At the PBEsol level, triuranium octoxide (Cmmm, orthorhombic) (+1.5% equibiaxial strain in (010)) shows a longest U bond length in the first coordination shell of 2.326 Å and a strain component in the direction normal to (010) of -0.809 %.
According to PBEsol, UFe4Si4 (I4/m) (ε_biax = +3.6% in the (001) plane) (remark: not the ground state; doubtful) has a longest U bond length in the first coordination shell of 3.221 Å.
At the PBEsol level, UWB<sub>4</sub> (Cmmm, orthorhombic) (+3% equibiaxial strain in (001)) shows a longest U bond length in the first coordination shell of 3.204 Å and a strain component in the direction normal to (001) of -3.410 %.